Computed values

Compound & Space group & Functional & Calculated widest gap near the Fermi level [eV] & Calculated gap between filled and empty levels [eV] \\
\hline
Ga3Al4P2As5 & I-4m2 & WC & 1.214 & 1.214 \\